Simulation summary

Pb7F12Cl2 (space group P-6), neutral missing fluorine atom (7-fold site), 42-atom host supercell | HSE06 | max. displacement of host atoms: 0.371 Å
CsRb4Br5 (space group Immm) | PBEsol | lowest zone-center optical phonon frequency (negative if imaginary): 27.89 cm^-1
Pt3PdSe8, neutral missing selenium atom (next to 1 Pd and 2 Pt) in a sheet, 48-atom host supercell | HSEsol | calculated largest energy gap near the Fermi level: 0.718 eV | calculated energy of the lowest unoccupied state relative to the highest occupied state: 0.718 eV
Co3Ni5 (space group P2/m), neutral carbon interstitial defect, Ni-rich case, periodic cell with 32 atoms | r2SCAN | formation energy E_f: 1.1 eV
BaIr2B2(101) surface (space group I4/mmm), 11.1 Å slab | HSE06 | mean density of states in a window of roughly ±0.2 eV centred on EF: 0.324 states/eV per atom
TiPtGe2(010) surface (space group Pmc21), 12.9 Å slab | r2SCAN | surface energy: 1.4 J/m^2
Ti4CuGaN2 (space group P-6m2) | PBEsol (remark: without LO-TO splitting) | highest Γ-point phonon frequency: 614 cm^-1
Ca2CrNbO6 (space group P21/c) | HSE12 (remark: not the ground state) | calculated band gap Eg: 4.2 eV
BaCu2Si (space group R-3m), neutral Si vacancy, 32-atom cell | vdW-DF-cx | mean density of states in a window of roughly ±0.4 eV centred on EF: 0.477 states/eV per atom
ZrTiSnS6, antimony incorporated on the sulfur sublattice (site 1 of 2) in a sheet, sublattice concentration 1/24 | LDA (remark: doubtful) | E_vac − EF: 5.9 eV
BaCaPt2Ga2(11-20) surface (space group P-3m1), 6.6 Å slab | r2SCAN | average distance from each atom to its closest neighbor: 2.700 Å | separation of the film's two opposite outermost atomic planes: 4.497 Å | closest atom–atom distance: 2.483 Å
Zr2Sn2S7Se (space group Pm), 2D sheet, number of layers: 2 | r²SCAN+D3(BJ) | energy of cleavage: 0.3 J/m^2
beta-Gd2Mo3O12 (space group P-421m), nitrogen incorporated on the oxygen sublattice (site 3 of 4), sublattice concentration 1/24 | HSE06 (remark: doubtful: it includes the strain energy of another functional's geometry) | substitution energy E_sub: 5.2 eV
SnGeSe2 (space group P21/m), 2D sheet, layer number N = 1 | HSE06 (remark: doubtful: it includes the strain energy of another functional's geometry) | formation enthalpy: -0.3 eV atom⁻¹
SrS3 (space group P-421m) | r2SCAN | average volume per atom: 23 Å³/atom
TaNb3S8 (space group Immm) | PET-OMAD-S (machine-learned potential) | frequency of the highest optical mode at Γ in the computed cell: 438.5 cm^-1